Simulation summary

1. Cs2PdS2 (Immm): DFT (r2SCAN) ΔHf -1.06 eV per atom
2. LiBiOSe (P4/nmm): rVV10 ΔHf -1.16 eV per atom
3. AgY2 (P4/mmm): MS-B86bl ΔHf -0.25 eV per atom
4. RaNaSF (P4/nmm): DFT (PBEsol) ΔHf -2.31 eV per atom